Formula, Space group, System, Functional, Remark, ΔE_f [eV]
Ru2Ir9Ni, "P4/mmm, no. 123", "neutral Ni-site vacancy, 48-atom cell, from the pure elements", r²SCAN, -, 1.67
Nb4ZnSnC2, "P-6m2, no. 187", "neutral C-site vacancy, 32-atom cell, from the pure elements", r²SCAN, -, 2.73
Cs3Ag3P2, "R-3m, no. 166", "neutral Cs interstitial, 32-atom cell, from the pure elements", GGA-PBEsol, doubtful, 2.23
In6As5Sb, "P-1, no. 2", "neutral In-site vacancy (next to 6 As), 24-atom cell, from the pure elements", HSE06, doubtful: it includes the strain energy of another functional's geometry, 1.89
CrNi6Sb, "P4/mmm, no. 123", "neutral interstitial H atom, 32-atom cell, from the pure elements", r2SCAN+rVV10, doubtful: it includes the strain energy of another functional's geometry, -0.23
RbO8, "P4/mmm, no. 123", "neutral Rb interstitial, 36-atom cell, Rb-rich", r²SCAN, doubtful: it includes the strain energy of another functional's geometry, -1.87
Pd5S2, "P-1, no. 2", "neutral Pd-site vacancy (4-fold site), 28-atom cell, S-rich", MACE-MPA-0 (machine-learned potential), -, -0.06
PdCr2Te4, "I4_1/amd, no. 141", "neutral Te antisite on the Cr site, 28-atom cell, from the pure elements", r²SCAN, -, 1.80
Sc3Si5, "P31m, no. 157", "neutral Si interstitial, 24-atom cell, Sc-rich", LDA, doubtful: it includes the strain energy of another functional's geometry, 2.48
Sr2Zn6Sn3, P31m, "neutral Sr-on-Sn antisite, 33-atom cell, from the pure elements", rMS-RPBEl, doubtful: it includes the strain energy of another functional's geometry, 1.43
Zr7TaC4N4, Pm, "neutral C vacancy (site 3 of 4), 32-atom cell, from the pure elements", MACE-MPA-0 (machine-learned potential), -, 1.00
Pd6CuIn5, "C2/m, no. 12", "neutral Pd-site vacancy (next to 2 Cu, 6 In and 6 Pd), 24-atom cell, from the pure elements", r2SCAN+SOC, doubtful: it includes the strain energy of another functional's geometry, 0.86
In3AlAs2Sb2, "Amm2, no. 38", "neutral Sb-site vacancy, 32-atom cell, from the pure elements", SevenNet-l3i5 (machine-learned potential), -, 1.74
RbCdInCl6, P312, "neutral Cl vacancy, 27-atom cell, from the pure elements", r2SCAN+D4, doubtful: it includes the strain energy of another functional's geometry, 3.30
Sc4InAlN6, "Pmm2, no. 25", "neutral N-site vacancy (site 4 of 6), 48-atom cell, from the pure elements", PET-OMAD-S (machine-learned potential), -, 2.53
Rb2OsF6, "Fm-3m, no. 225", "neutral F interstitial, 36-atom cell, from the pure elements", vdW-DF-cx, doubtful: it includes the strain energy of another functional's geometry, -1.53
KTlTeSe4, "Cm, no. 8", "neutral Te antisite on the Se site (site 2 of 2), 28-atom cell, from the pure elements", r²SCAN, -, 0.19
Zn7S3Te4, "Imm2, no. 44", "neutral S-site vacancy (site 2 of 2), 28-atom cell, from the pure elements", PET-OMAD-S+D3(BJ) (machine-learned potential), -, 3.73
Nb3Ru, "P4/mmm, no. 123", "neutral Ru-site vacancy, 32-atom cell, Ru-rich", r²SCAN, -, 3.60
Pd5CuAl6, "P2/m, no. 10", "neutral interstitial O atom, 24-atom cell, from the pure elements", vdW-DF-cx, doubtful: it includes the strain energy of another functional's geometry, -1.50
InGa6N7, R3, "neutral N interstitial, 28-atom cell, from the pure elements", AM05, doubtful: it includes the strain energy of another functional's geometry, 4.11
Na3HgF6, "R3, no. 146", "neutral Na-site vacancy (site 1 of 3), 30-atom cell, from the pure elements", r2SCAN+D4, -, 6.22
ScCrS3, "R-3, no. 148", "neutral Sc antisite on the Cr site, 30-atom cell, from the pure elements", HSE06, -, -2.68
LaAgSb2, "P4/nmm, no. 129", "neutral Sb-site vacancy (4-fold site), 32-atom cell, from the pure elements", r²SCAN, -, 2.08